Q: What does DFT-PBEsol give for tetragonal Cu4Nb in I4/m?
A: The formation energy is 0.11 eV per atom.

Task: estimate the DFT (LDA) result for In4PN2Sb in Pm.
Answer: formation energy -0.02 eV per atom

Task: estimate the DFT-HSE06 result for trigonal MoMgTeO6 in P312.
Answer: formation energy -1.62 eV per atom

Q: What does GAM give for cubic Ru3Ti in Pm-3m?
A: The formation energy is -0.13 eV per atom.

Q: What does PET-OMAD-S (machine-learned potential) give for hexagonal Nb4SeS3 in P-6m2?
A: The formation energy is -0.99 eV per atom.

Task: estimate the DFT-PBEsol result for Au2HgPbTe4 in I-42m.
Answer: formation energy -0.03 eV per atom

Task: estimate the DFT-r2SCAN result for LiMgSeI in R3m.
Answer: formation energy -1.45 eV per atom

Q: What does DFT-HSE06 give for orthorhombic InSr2Si in Amm2?
A: The formation energy is -0.45 eV per atom.

Task: estimate the TM result for TaZr2Mn in Immm.
Answer: formation energy 0.11 eV per atom

Task: estimate the DFT (LDA) result for tetragonal In3ZnBa in I-4m2.
Answer: formation energy -0.37 eV per atom

Q: What does r²SCAN+rVV10 give for tetragonal ZnPt2Au in I-4m2?
A: The formation energy is -0.21 eV per atom.

Task: estimate the DFT-PBEsol result for rhombohedral GaNb2C in R-3m.
Answer: formation energy -0.54 eV per atom

Task: estimate the DFT (LDA) result for orthorhombic Pt3Ta5 in Cmmm (remark: doubtful: it includes the strain energy of another functional's geometry).
Answer: formation energy -0.46 eV per atom

Q: What does r²SCAN+D3(BJ)-ATM give for Ga5N2As3 in I-4m2?
A: The formation energy is -0.29 eV per atom.

Q: What does DFT-r2SCAN give for monoclinic WLuMgCaO6 in Cm?
A: The formation energy is -2.90 eV per atom.

Task: estimate the AM05 result for AgAuTlBiCl6 in R3.
Answer: formation energy -0.61 eV per atom

Q: What does DFT-HSE06 give for monoclinic CdAu2SiSe2STe in Cm?
A: The formation energy is -0.29 eV per atom.

Task: estimate the DFT-HSE06 result for tetragonal In2CuAgTe4 in I-42m.
Answer: formation energy -0.42 eV per atom

Task: estimate the DFT (LDA) result for rhombohedral Ge2Sc2Se5 in R3m (remark: doubtful: it includes the strain energy of another functional's geometry).
Answer: formation energy -0.98 eV per atom

Task: estimate the PET-OMat-S (machine-learned potential) result for orthorhombic Pd2Ca in Imma.
Answer: formation energy -0.52 eV per atom

Task: estimate the AM05 result for trigonal Al9CuMo2 in P312.
Answer: formation energy -0.17 eV per atom

Task: estimate the rev-vdW-DF2 result for tetragonal Mn4FeGe3 in P4/mmm (remark: doubtful: it includes the strain energy of another functional's geometry).
Answer: formation energy 0.05 eV per atom

Task: estimate the DFT-r2SCAN result for rhombohedral Cd3Be2S3Se2 in R3m.
Answer: formation energy -0.76 eV per atom

Task: estimate the DFT-r2SCAN result for HfMoCN in Pmn21.
Answer: formation energy -0.64 eV per atom

Task: estimate the rVV10 result for triclinic ZnCuI3Br in P1.
Answer: formation energy -0.66 eV per atom

Task: estimate the BEEF-vdW result for Zr2TiTe6 in C2/m.
Answer: formation energy -0.79 eV per atom

Q: What does MS-B86bl give for tetragonal Mo5VGe2 in P-4m2?
A: The formation energy is -0.26 eV per atom.

Q: What does SevenNet-l3i5 (machine-learned potential) give for triclinic GaKGeSeS3 in P1?
A: The formation energy is -0.70 eV per atom.

Task: estimate the DFT (LDA) result for InSiS3 in P-31m.
Answer: formation energy -0.69 eV per atom

Task: estimate the DFT-PBEsol result for ZnAlBiS in R3m.
Answer: formation energy -0.25 eV per atom

Q: What does DFT-r2SCAN give for orthorhombic AgCsSiC in Ama2?
A: The formation energy is 0.64 eV per atom.

Q: What does DFT (LDA) give for monoclinic Zn2LiNaRb2O4 in Cm (remark: doubtful: it includes the strain energy of another functional's geometry)?
A: The formation energy is -1.61 eV per atom.